Calculated properties

A Ga atom (neighbours O at 1.87, 2.00, 2.05 and 2.06 Å; H at 1.52 Å; nearest metal Ga at 3.03 Å; 1.52 Å from the defect) at an O vacancy with one H 2.5 Å away (charge -1; as H on metal; the missing O was bonded to 3 Ga; the metals nearest to the vacant site are Ga at 1.1 Å, Ga at 1.6 Å, Ga at 2.5 Å, Ga at 3.1 Å and Ga at 3.4 Å) in amorphous Ga2O3 (a-Ga2O3) was studied in r2SCAN ΔSCF (remark: not checked against measurements; a learned potential made the glass; metals trap two of the electrons; without the cell's charged background, about 0.2 eV higher per unit of positive charge), where its Ga 2p XPS binding energy shift vs. the mean over Ga atoms in the defect-free film equals -0.51 eV.

Within r2SCAN ΔSCF, a Ga atom (with a share of the trapped electrons; neighbours O at 1.86, 1.91 and 2.05 Å; nearest metal Zn at 2.39 Å; 3.89 Å from the defect) at an O vacancy holding one H (charge -1; as H on metal; the missing O was bonded to 1 In, 1 Ga and 2 Zn; nearest metals Zn at 1.9 Å, Zn at 2.0 Å, Ga at 2.2 Å, In at 2.2 Å and Ga at 3.4 Å) in amorphous In-Ga-Zn oxide (In:Ga:Zn = 1:4:1) (remark: not checked against measurements; a learned potential made the glass; metals trap two of the electrons, and in HSE06 such forms are almost never as stable as charge +1; includes a lasting rearrangement of the glass; without the cell's charged background, about 0.2 eV higher per unit of positive charge) is found to have a Ga 2p XPS binding energy shift vs. the mean over Ga atoms in the defect-free film of -0.50 eV.

A Ga atom (neighbours O at 1.82, 1.84 and 1.91 Å; H at 1.60 Å; nearest metal Ga at 2.68 Å; 1.6 Å from the defect) at an O vacancy with two H 3.4 and 5.8 Å away (charge +2; as one H on metal and a hydroxyl; the missing O was bonded to 2 Ga and 1 Zn; the metals nearest to the vacant site are Ga at 1.7 Å, Ga at 2.0 Å, Zn at 2.2 Å, Ga at 3.3 Å and Zn at 3.4 Å) in a-GaZnO (Ga:Zn = 2:1) was studied in HSE06 ΔSCF on r2SCAN geometries (remark: not checked against measurements; a learned potential made the glass; includes a lasting rearrangement of the glass; without the cell's charged background, about 0.2 eV higher per unit of positive charge), where its Ga 2p XPS binding energy shift vs. the mean over Ga atoms in the defect-free film equals 0.05 eV.

Within PBEsol ΔSCF on r2SCAN geometries, Ca_Ga–V_N in GaN (charge +2, atom: Ga with 3 N at 1.86 to 1.87 Å, 2.4 Å from the defect) (remark: such values missed their lab check, which had only other elements) is found to have a change in gallium 2p binding energy from its perfect-crystal value of 1.59 eV.

Within HSE06 ΔSCF on r2SCAN geometries, a Ga atom (with a share of the trapped electrons; neighbours O at 1.85, 1.90 and 1.90 Å; nearest metal Ga at 2.43 Å; 1.11 Å from the defect) at an O vacancy (charge 0; the missing O was bonded to 1 In and 2 Ga; nearest metals Ga at 1.1 Å, Ga at 1.7 Å, In at 2.6 Å, In at 3.0 Å and Zn at 3.3 Å) in amorphous phase of In-Ga-Zn-O with 2:1:1 cation stoichiometry (remark: not checked against measurements; a learned potential made the glass) is found to have a Ga 2p XPS binding energy shift vs. the mean over Ga atoms in the defect-free film of -0.56 eV.

A Ga atom (neighbours O at 1.79, 1.82 and 1.84 Å; H at 1.63 Å; nearest metal In at 3.06 Å; 1.63 Å from the defect) at interstitial H (charge -1; as H on metal; nearest metals Ga at 1.6 Å, In at 1.9 Å, Ga at 2.9 Å, Ga at 3.3 Å and In at 3.6 Å) in a-InGaO (In:Ga = 1:2) was studied in LAK ΔSCF on r2SCAN geometries (remark: not checked against measurements; a learned potential made the glass; usually not the lowest form at this charge; without the cell's charged background, about 0.2 eV higher per unit of positive charge), where its Ga 2p XPS binding energy shift vs. the mean over Ga atoms in the defect-free film equals -0.59 eV.

Within HSE06 ΔSCF on r2SCAN geometries, a Ga atom (neighbours O at 1.83, 1.85 and 1.86 Å; H at 1.64 Å; nearest metal In at 3.17 Å; 1.64 Å from the defect) at an O vacancy holding one H (charge -1; as H on metal; the missing O was bonded to 1 In and 2 Ga; nearest metals Ga at 1.7 Å, In at 2.0 Å, Ga at 3.0 Å, Ga at 3.5 Å and Ga at 3.5 Å) in a-InGaO (In:Ga = 1:1) (remark: not checked against measurements; a learned potential made the glass; it may ionize in a larger cell; metals trap two of the electrons, and in HSE06 such forms are almost never as stable as charge +1; includes a lasting rearrangement of the glass; without the cell's charged background, about 0.2 eV higher per unit of positive charge) is found to have a Ga 2p XPS binding energy shift vs. the mean over Ga atoms in the defect-free film of 0.69 eV.

Within r2SCAN ΔSCF, a Ga atom (with a share of the trapped electrons; neighbours O at 1.80 and 1.90 Å; H at 2.14 Å; nearest metal Zn at 2.35 Å; 1.85 Å from the defect) at an O vacancy holding one H (charge -1; as H on metal; the missing O was bonded to 2 Ga and 1 Zn; nearest metals Ga at 1.8 Å, Ga at 1.8 Å, Zn at 2.4 Å, Zn at 3.0 Å and Zn at 3.3 Å) in a-GaZnO (Ga:Zn = 1:1) (remark: not checked against measurements; a learned potential made the glass; metals trap two of the electrons; without the cell's charged background, about 0.2 eV higher per unit of positive charge) is found to have a Ga 2p XPS binding energy shift vs. the mean over Ga atoms in the defect-free film of -0.54 eV.

A Ga atom (bonded to 3 O at 1.76 to 1.80 Å; 1.8 Å from the defect's centre; 2.7 Å into the amorphous InGaZn4O7 from the interface) at an O vacancy (charge +2; 2.0 Å into the amorphous InGaZn4O7 from the interface) in a stack of amorphous HfO2 on amorphous InGaZn4O7 was studied in r2SCAN ΔSCF on HSE06 geometries (remark: atoms' shifts narrowly missed their lab check; one small model of the interface; includes a wider rearrangement of the stack; atoms move off their sites), where its change in the same atom's Ga 2p binding energy on introducing the defect equals 0.89 eV.

A Ga atom (with a share of the trapped electrons; neighbours O at 1.88, 1.89 and 1.95 Å; nearest metal Zn at 2.46 Å; 1.91 Å from the defect) at an O vacancy (charge 0; the missing O was bonded to 1 Ga and 3 Zn; nearest metals Zn at 1.2 Å, Ga at 1.9 Å, Zn at 2.3 Å, Zn at 2.6 Å and Zn at 3.6 Å) in amorphous phase of In-Ga-Zn-O with 2:1:2 cation stoichiometry was studied in HSE06 ΔSCF on r2SCAN geometries (remark: not checked against measurements; a learned potential made the glass), where its Ga 2p XPS binding energy shift vs. the mean over Ga atoms in the defect-free film equals -0.81 eV.

A Ga atom (bonded to 3 N at 1.93 to 1.96 Å; 1.9 Å from the defect's centre; 4.4 Å into the GaN from the interface) (the lower in binding energy of 2 such) at an N vacancy (charge +1; 3.4 Å into the GaN from the interface) in a stack of SiO2 on GaN(1-100) was studied in r2SCAN ΔSCF on HSE06 geometries (remark: atoms' shifts narrowly missed their lab check; one small model of the interface), where its Ga 2p core-level shift (CLS) from the mean binding energy inside the GaN in the absence of the defect equals 0.50 eV.

A Ga atom (bonded to 3 N at 1.98 to 2.00 Å; 0.0 Å from the defect's centre; 0.8 Å into the GaN from the interface at the Ga face (0001) of GaN) at a Ga dangling bond (backed by three N) (charge 0; spin moment 1 μB; 0.8 Å into the GaN from the interface at the Ga face (0001) of GaN) in a stack of Al2SiO5/GaN(0001) interface was studied in HSE06 ΔSCF (remark: atoms' shifts narrowly missed their lab check; one small model of the interface; the mean of any spin-split line), where its Ga 2p core-level shift (CLS) from the mean binding energy inside the GaN in the absence of the defect equals -0.19 eV.

Within r2SCAN ΔSCF on HSE06 geometries, a Ga atom (bonded to 3 As at 2.40 to 2.42 Å; 2.6 Å from the defect's centre; 1.4 Å into the In0.5Ga0.5As from the interface) at an As dangling bond (backed by two Ga and one In) with added F (charge 0; 0.9 Å into the In0.5Ga0.5As from the interface) in a stack of Al2O3 on In0.5Ga0.5As(110) (remark: atoms' shifts narrowly missed their lab check; one small model of the interface; the alloy is an ordered stand-in) is found to have a change in the same atom's Ga 2p binding energy on introducing the defect of -0.15 eV.

Within LAK ΔSCF on r2SCAN geometries, a Ga atom (neighbours O at 1.85, 1.89, 1.93, 1.97 and 2.00 Å; nearest metal Ga at 2.91 Å) in a-InGaO (In:Ga = 1:5) (undefected host, quenched structure no. 8) (remark: not checked against measurements; a learned potential made the glass) is found to have a Ga 2p XPS binding energy shift vs. the mean over Ga atoms in the defect-free film of -0.01 eV.

Within r2SCAN ΔSCF, a Ga atom (with a share of the trapped electrons; neighbours O at 1.89, 1.91 and 2.01 Å; nearest metal Ga at 2.60 Å; 1.58 Å from the defect) at an O vacancy with one H 2.1 Å away (charge -1; as H on metal; the missing O was bonded to 1 In and 2 Ga; the metals nearest to the vacant site are Ga at 1.6 Å, Ga at 1.6 Å, In at 2.3 Å, Ga at 3.5 Å and Ga at 3.8 Å) in amorphous phase of In-Ga-Zn-O with 2:3:1 cation stoichiometry (remark: not checked against measurements; a learned potential made the glass; metals trap two of the electrons, and in HSE06 such forms are almost never as stable as charge +1; without the cell's charged background, about 0.2 eV higher per unit of positive charge) is found to have a Ga 2p XPS binding energy shift vs. the mean over Ga atoms in the defect-free film of 0.02 eV.

A Ga atom (neighbours O at 1.89, 1.90, 1.92, 1.93 and 1.94 Å; nearest metal Ga at 3.03 Å; 2.58 Å from the defect) at interstitial H (charge +1; as a hydroxyl; nearest metals Ga at 2.3 Å, Ga at 2.6 Å, In at 2.7 Å, Ga at 2.8 Å and In at 3.0 Å) in amorphous In-Ga-Zn oxide (In:Ga:Zn = 1:2:1) was studied in HSE06 ΔSCF on r2SCAN geometries (remark: not checked against measurements; a learned potential made the glass; without the cell's charged background, about 0.2 eV higher per unit of positive charge), where its Ga 2p XPS binding energy shift vs. the mean over Ga atoms in the defect-free film equals 0.02 eV.